Calculated properties

CoAl (space group Pm-3m), in compression along [110], other stresses relaxed
functional: GGA-PBEsol
true compressive stress (at 0.8% compressive strain): 2.51 GPa
true compressive stress (at 2% compressive strain): 6.22 GPa
true compressive stress (at 4% compressive strain): 12.3 GPa
true compressive stress (at 6% compressive strain): 18.1 GPa
true compressive stress (at 8% compressive strain): 23.1 GPa
true compressive stress (at 10% compressive strain): 26.8 GPa